Simulation summary

r2SCAN+rVV10 gives MoCl5 adsorbed on bare Cu(110) (1.08 nm² cell) a shortest distance from the molecule's Cl to the surface's Cu of 2.21 Å, a shortest distance from the molecule's Mo to the surface's Cu of 2.85 Å, a largest relative Mo–Cl bond length change (elongation) in the adsorbed molecule of 14 % and a Bader charge of the adsorbate of -1.19 e.